Calculated properties

r²SCAN+rVV10 run on stannite-type InMn2CuSe4 (space group I-42m), +1% uniaxial strain along [110], other dimensions held finished: net magnetization = 0.0 μB/atom